## ordered Ba0.5Sr0.5PdIn (P-3m1)
DFT (r2SCAN) results
formation energy: -0.62 eV atom⁻¹